First-principles data

RbKPbSnBr2Cl4 [P21/m]; r²SCAN+rVV10; modulus of rigidity (G) 9 GPa; Young modulus 25 GPa
π-tin selenide; r²SCAN+rVV10; modulus of rigidity (G) 15 GPa; Young modulus 38 GPa [measured: SnSe (α, Pnma): shear modulus = 16 GPa, Young's modulus = 39 GPa]
pseudowollastonite-type strontium germanate; r²SCAN+rVV10; modulus of rigidity (G) 39 GPa; Young modulus 99 GPa
Li3Zn4AsS8 [P-4]; r2SCAN; modulus of rigidity (G) 23 GPa; Young modulus 60 GPa
Cd2Sn2As3P [C2]; r²SCAN+rVV10; modulus of rigidity (G) 27 GPa; Young modulus 70 GPa
AlTiO3 [R-3]; r2SCAN; modulus of rigidity (G) 124 GPa; Young modulus 318 GPa
SrCuN [P4/mmm]; r²SCAN+rVV10; modulus of rigidity (G) 46 GPa; Young modulus 119 GPa
CsSc17Hf5Se24S12 [P2/m]; r²SCAN+rVV10; modulus of rigidity (G) 17 GPa; Young modulus 43 GPa
Pt3Te [I4/mmm]; r²SCAN+rVV10; modulus of rigidity (G) 44 GPa; Young modulus 110 GPa
LiInGeSe4 [I-4]; r²SCAN+rVV10; modulus of rigidity (G) 12 GPa; Young modulus 32 GPa
Al3Si [Pm-3m]; r2SCAN; modulus of rigidity (G) 23 GPa; Young modulus 63 GPa
Na4Pd7Ga6 [Im-3m]; r2SCAN; modulus of rigidity (G) 33 GPa; Young modulus 87 GPa